DFT results

r2SCAN gives orthorhombic InGa3As2Sb2 (No. 38) a ΔHf of -0.3 eV/atom.
PBEsol predicts that tetragonal BaAu2Te2 (No. 139) has a ΔHf of -0.6 eV/atom.